{"formula": "Nb₂WAlC₂", "sg": "P3m1", "case": "neutral V_Nb (site 4 of 4), 48-atom cell, from the pure elements", "xc": "DFT-PBEsol", "E_form [eV]": 4.61}
{"formula": "In₄Al₄As₃Sb₅", "sg": "Cm", "case": "neutral V_Al (next to 2 As and 2 Sb), 32-atom cell, from the pure elements", "xc": "DFT-PBEsol", "E_form [eV]": 2.55}
{"formula": "Cs₂BeO₂", "sg": "C2/m", "case": "neutral V_O (next to 2 Be), 30-atom cell, from the pure elements", "xc": "DFT-HSE06", "remark": "doubtful: it includes the strain energy of another functional's geometry", "E_form [eV]": 5.88}
{"formula": "CdHg4SSe4", "sg": "Imm2", "case": "neutral Se vacancy (site 2 of 4), 30-atom cell, from the pure elements", "xc": "DFT-PBEsol", "E_form [eV]": 1.94}
{"formula": "Ge3Si7", "sg": "I-4m2", "case": "neutral Si vacancy (site 4 of 4), 50-atom cell, Si-rich", "xc": "DFT-HSE06", "remark": "doubtful: it includes the strain energy of another functional's geometry", "E_form [eV]": 3.28}
{"formula": "Lu2Te3", "sg": "Fddd", "case": "neutral Lu vacancy (site 2 of 2), 40-atom cell, Te-rich", "xc": "DFT-r2SCAN", "remark": "doubtful", "E_form [eV]": 2.04}
{"formula": "PtPd₂Te₆", "sg": "P3̄m1", "case": "neutral Cᵢ, 36-atom cell, from the pure elements", "xc": "MACE-MPA-0 (machine-learned potential)", "E_form [eV]": 3.85}
{"formula": "GaAlAs₂", "sg": "P1", "case": "neutral V_Al (site 2 of 3), 24-atom cell, from the pure elements", "xc": "SCAN", "remark": "doubtful: it includes the strain energy of another functional's geometry", "E_form [eV]": 4.14}
{"formula": "FeCo₄Ga₃", "sg": "P4/mmm", "case": "neutral V_Ga (8-fold site), 32-atom cell, from the pure elements", "xc": "DFT-r2SCAN", "E_form [eV]": 2.26}
{"formula": "SrInBi₂", "sg": "P4/mmm", "case": "neutral V_Bi, 32-atom cell, from the pure elements", "xc": "WC", "remark": "doubtful: it includes the strain energy of another functional's geometry", "E_form [eV]": 1.02}
{"formula": "TiPdNi₄", "sg": "F4̄3m", "case": "neutral V_Ni, 24-atom cell, from the pure elements", "xc": "DFT-r2SCAN", "E_form [eV]": 1.24}
{"formula": "mercuric iodide (HgI₂)", "case": "neutral V_I (site 1 of 3) in a sheet, 24-atom cell, Hg-rich", "xc": "DFT-PBEsol", "E_form [eV]": 1.31}
{"formula": "YGaAl2N4", "sg": "Pm", "case": "neutral N vacancy (next to 1 Al, 2 Ga and 1 Y), 32-atom cell, from the pure elements", "xc": "MACE-MPA-0 (machine-learned potential)", "E_form [eV]": 2.57}
{"formula": "Ga₃Al₅P₂As₆", "sg": "R3m", "case": "neutral Hᵢ, 48-atom cell, from the pure elements", "xc": "DFT-PBEsol", "E_form [eV]": 1.44}
{"formula": "Zr3Ta5C8", "sg": "C2/m", "case": "neutral C vacancy (site 3 of 4), 48-atom cell, from the pure elements", "xc": "r2SCAN+SOC", "remark": "doubtful: it includes the strain energy of another functional's geometry", "E_form [eV]": 0.69}
{"formula": "Zr₆FeBi₂", "sg": "P31m", "case": "neutral Zr_Bi, 27-atom cell, from the pure elements", "xc": "DFT-PBEsol", "E_form [eV]": 1.96}